crystal, symmetry, system, method, result
MgPt2Al, No. 4, -, rev-vdW-DF2, calculated band gap 0.00 eV
YPtGa3, No. 119, "point defect Va_Ga (q = 0) (4-fold site), cell size N_atoms = 25", r2SCAN, density of states within about 0.4 eV of the Fermi level 0.435 states/eV per atom
LaYO3, No. 156, "(11-20)-oriented surface, film 3.8 angstroms in thickness", PBE, ionization potential 4.32 eV
InGa3Al2As5N, No. 8, -, WC, volume 21.7 Å³/atom